Computed values

Within HSE06, a Nb-on-Si substitution in α-quartz silica [P3$_{2}$21, No. 154] (total magnetization (μB): 2 for q = -1, 1 for q = -2) (remark: a lower electronic state was found; one vibration describes it poorly; such values missed their lab check) is found to have a HR factor, q = -1, starting at the q = -2 geometry of 72, an effective phonon frequency ħΩ for charge state -1 in the -1/-2 configuration coordinate diagram of 45 meV, an effective phonon frequency ħΩ for charge state -2 in the -1/-2 configuration coordinate diagram of 42 meV and an emission FWHM at 0 K for hole capture in charge state -2 of 0.55 eV.
An Au interstitial in monoclinic hafnium oxide [P2$_{1}$/c, No. 14] (total magnetization (μB): 1 for q = 0, 0 for q = -1) was studied in r2SCAN (remark: one charge is never the lowest (negative U); one vibration describes it poorly; such values missed their lab check), where its HR factor, q = 0, starting at the q = -1 geometry equals 63, its effective phonon frequency ħΩ for charge state 0 in the 0/-1 configuration coordinate diagram equals 20 meV, its HR factor, q = -1, starting at the q = 0 geometry equals 48, its effective phonon frequency ħΩ for charge state -1 in the 0/-1 configuration coordinate diagram equals 19 meV and its free-to-bound emission linewidth at 0 K (electron capture in charge state 0) equals 0.38 eV.